{"compound": "Hf3N4", "space_group": "I-43d", "method": "PET-OMat-S (machine-learned potential)", "V/N [Å3/atom]": 16}
{"compound": "monoclinic Cs2Ge2Br3I3", "space_group": "Cm", "method": "PET-OMat-S (machine-learned potential)", "V/N [Å3/atom]": 43}
{"compound": "monoclinic Na2LiCo3O6", "space_group": "C2/m", "method": "PET-OMat-S (machine-learned potential)", "V/N [Å3/atom]": 9}
{"compound": "orthorhombic Ga5As4Sb", "space_group": "Imm2", "system": "(010) biaxial strain, ε = +0.5%", "method": "GFN1-xTB (tight binding)", "V/N [Å3/atom]": 25}
{"compound": "monoclinic Cd2YNbO6", "space_group": "Cc", "method": "r²SCAN", "V/N [Å3/atom]": 15}
{"compound": "TiPb2C3", "space_group": "P3m1", "method": "MACE-MPA-0 (machine-learned potential)", "V/N [Å3/atom]": 16}
{"compound": "orthorhombic CuCrTiS4", "space_group": "Imma", "system": "(100) biaxial strain, ε = +0.5%", "method": "r²SCAN", "V/N [Å3/atom]": 18}
{"compound": "trigonal Ge2VSbTe5", "space_group": "P3m1", "method": "rev-vdW-DF2", "V/N [Å3/atom]": 28}
{"compound": "rhombohedral VTiCN", "space_group": "R3m", "method": "AM05", "V/N [Å3/atom]": 9}
{"compound": "rhombohedral MgSiAs2 (magnesium silicon arsenide)", "space_group": "R-3m", "system": "(0001) biaxial strain, ε = +1%", "method": "rSCAN", "V/N [Å3/atom]": 19}
{"compound": "Co2Pd4Ge2Si", "space_group": "Pm", "method": "PBE", "V/N [Å3/atom]": 14}
{"compound": "CdVAsO6", "space_group": "P-1", "method": "PBEsol", "V/N [Å3/atom]": 12}